First-principles data

compound	symmetry	case	functional	remark	static permittivity
K₂SSbScTe₃	Pm	-	GGA-PBEsol	-	21.6
FrBrCl	C2/m	-	r²SCAN	-	8.8
BiO₂SeY	Cmcm	-	GGA-PBEsol	-	45.9
RbNa2P	Fm-3m	-	GGA-PBEsol	doubtful: two programs disagree under PBEsol	21.8
zinc metagermanate ilmenite	-	-	GGA-PBEsol	-	15.2
Br₄CdCl₂IrRb	C2	biaxial ε_∥ = +2.4%, (100) plane	GGA-PBEsol	-	7.1
BeKLiTe₂	P3m1	-	r²SCAN	-	9.8
Br₃CdCl₃RbSb	P1	-1.6% axial strain in the [100] direction	GGA-PBEsol	-	10.9